Computed values

With HSE06, we obtain for substitutional N on an O site near the amorphous Al2O3/amorphous InGaZnO4 interface (0.4 Å into the amorphous Al2O3 from interface 2, at a site bonded to 2 Al + 2 In) (remark: one site in one model; a metastable level; includes a wider rearrangement of the stack; not converged with the cell's size; this method missed its lab check; includes rebonding) a vertical charge transition level above the VBM of amorphous InGaZnO4 (charge +3 → +2) of 3.20 eV, a structural relaxation energy after vertical charging, q = +3 to q = +2 of 1.66 eV, a vertical charge transition level above the VBM of amorphous InGaZnO4 (charge +2 → +3) of 0.24 eV, a structural relaxation energy after vertical charging, q = +2 to q = +3 of 1.31 eV and a 1D configuration coordinate offset ΔQ, charge states +3/+2 of 9.3 amu^½ Å.

Calculations on interstitial Zn near the amorphous-SiO2-on-amorphous-InGaZnO4 interface (model 2) (0.7 Å into the amorphous SiO2 from interface 1, bonded to 4 O at charge +2, bonded to 4 O at charge 0) with HSE06 (remark: one site in one model; one charge is only metastable; includes a wider rearrangement of the stack; this method missed its lab check; includes rebonding) yield a vertical charge transition level above the VBM of amorphous InGaZnO4 (charge +1 → +2) of 1.12 eV, a structural relaxation energy after vertical charging, q = +1 to q = +2 of 2.26 eV and a 1D configuration coordinate offset ΔQ, charge states +2/+1 of 21.5 amu^½ Å.